Calculated properties

r2SCAN predicts that monoclinic MnNi2Pt6 [C2/m, #12] has an E_form of -0.25 eV/atom.